| Crystal | Space group | Case | Functional | Result | observed |
|---|---|---|---|---|---|
| hexagonal sodium antimonide | - | - | HSE06 | calculated Eg^dir 1.05 eV; calculated Eg^SOC 0.86 eV | band gap = 1.1 eV (hexagonal, n-type photocathode), band gap = 1.1 eV (hexagonal, Na3As type, n-type) |
| Sn4Ga8CdMg3N16 | I-4m2, No. 119 | - | r2SCANh | calculated Eg 1.9 eV | - |
| CdZn4Te4S | I-4 | - | HSE06 | calculated Eg^dir 2.17 eV; calculated Eg^SOC 1.91 eV | - |
| Hg3MgS4 | P-43m, No. 215 | - | r2SCAN+rVV10 | E_f -0.6 eV per atom | - |
| As2TeS6 | C2/m, No. 12 | (2 0 -1) surface | r2SCAN+D4 | work function Φ 5.9 eV | - |
| HgCd2Se2S | Imm2 | gap: HSE06, wavelength: 589, thickness: 500 | an independent-particle absorption spectrum with spin-orbit coupling (r2SCAN, with HSE06's shift) | calculated absorption onset relative to the band gap with spin–orbit coupling 0.11 eV; refractive index at 589 nm including spin-orbit coupling 2.75; birefringence at 589 nm with SOC 0.017 | - |
| HfSr7N6 | Pbcn, No. 60 | - | r²SCAN | shear modulus 30 GPa; E-modulus 76 GPa | - |
| CdAg5Mg4 | P4/mmm, No. 123 | (1 0 5) surface | r²SCAN | work function Φ 4.2 eV | - |